First-principles data

| Crystal | Symmetry | Case | Theory | Remark | Result |
|---|---|---|---|---|---|
| amorphous SiO2 with 4.1 OH per nm² | - | band of the Hf-Cl stretch of Cl bonded to Hf (mixed with the torsion of OH bonded to Si; one mode per cell) at the reacting site after the step O-H* + HfCl4 → O-HfCl3* + HCl, 1.5 nm² cell | PBEsol | such values missed their lab check in r2SCAN+rVV10; one small patch, and a learned potential made the glass; the product may have lower forms | harm. freq. 392 cm⁻¹ |
| otherwise H-covered Si(001)-2×1 | - | band of the Si-Cl stretch of Cl bonded to Si (mixed with the motion of the slab's own bonds; one mode per cell) at the reacting site before the step Cl* + H* → HCl(g) (with one atom from each of two neighbouring top atoms that aren't dimerised (SiH-Cl and SiH-H); each site atom also has an outer H), 2.4 nm² cell | rev-vdW-DF2 | - | harm. freq. 510 cm⁻¹ |
| bare AlN(10-10) | - | band of the antisymmetric C-H stretch of CH3 bonded to Si (the higher in wavenumber of 2 such; 2 modes per cell) at the reacting site after the step SiMe3(NMe2) → SiMe3* + NMe2*, 0.9 nm² supercell | r2SCAN+rVV10 | the product may have lower forms | harmonic vibrational frequency (intensity-weighted average) 3142 cm⁻¹; anharmonic vibrational frequency in the Morse approximation 3016 cm⁻¹; harmonic band position after H → D exchange 2321 cm⁻¹ |
| 4H-SiC | - | N_i center, 4H polytype, charge 0, Cs symmetry, local vibrational mode: the 3rd highest of 4 | PBEsol at r2SCAN's lattice | - | harm. freq. 1018 cm⁻¹ |
| β-Si3N4(0001) with 6.0 NH2/nm² and 6.0 NH/nm² | - | band of the bend of NH bonded to two Si (the higher in wavenumber of 2 such; 2 modes per cell) at the reacting site before the step N-H* + MoF6 → N-MoF5* + HF, 1.5 nm² supercell | r2SCAN+rVV10 | such values missed their lab check in r2SCAN+rVV10 | harmonic vibrational frequency (intensity-weighted average) 1215 cm⁻¹; harmonic band position after H → D exchange 1031 cm⁻¹ |
| alpha-Al2O3 | R-3c, rhombohedral | V_Al-N_O associate, charge +4, C1 symmetry, local vibrational mode: the 2nd highest of 3, mainly a stretch of O-N | HSE06 at r2SCAN's lattice | its lab check passed, but had no case like this | harm. freq. 1365 cm⁻¹ |
| monoclinic HfO2 | P2_1/c, monoclinic | Si_Hf-Sc_Hf associate, charge -1, C1 symmetry, local vibrational mode: the 2nd highest of 2, mainly a stretch of O-Si | r2SCAN | its lab check passed, but had no case like this; may lie within the host's longitudinal optical band | harm. freq. 855 cm⁻¹; harmonic frequency with the defect's ²⁸Si replaced by ³⁰Si 849 cm⁻¹; harmonic vibrational frequency with ¹⁸O substituted for ¹⁶O at an O site 1.67 Å from the defect Si atom 832 cm⁻¹ |
| OH/H-terminated Ge(100)-(2×1) (one of each per dimer, all OH on the same side of the dimer row) | - | band of the Ge-H stretch of GeH bonded to three Ge (one mode per cell) at the reacting site before the step O-H* + MoO2Cl2 → O-MoO2Cl* + HCl, 1.3 nm² supercell | r2SCAN+rVV10 | - | harm. freq. 2069 cm⁻¹; anharmonic vibrational frequency in the Morse approximation 1989 cm⁻¹; harmonic band position after H → D exchange 1473 cm⁻¹ |
| bixbyite In2O3 | Ia-3, cubic | H_i-V_In associate, charge -2, C1 symmetry, local vibrational mode: the highest of 3, mainly a stretch of O-H | RPBE at r2SCAN's lattice | rough, as the stretch pulls hard on its neighbours | harm. freq. 3048 cm⁻¹ |
| HfZrO4 | Pc | Al on Hf's site next to interstitial H, polar orthorhombic phase, Hf and Zr in alternate (001) planes, charge -2, C1 symmetry, local vibrational mode: the 2nd highest of 3 | PBEsol at r2SCAN's lattice | - | harmonic vibrational frequency (96-site supercell, single k-point) 1153 cm⁻¹ |
| gaseous SbHBr | - | name: bromohydridoantimony | ωB97X-D3(BJ) | - | vibrational wavenumber in the harmonic approximation (mode 1 out of 3, lowest first) 273 cm⁻¹; vibrational wavenumber in the harmonic approximation (mode 2 out of 3, lowest first) 638 cm⁻¹; vibrational wavenumber in the harmonic approximation (mode 3 out of 3, lowest first) 1997 cm⁻¹ |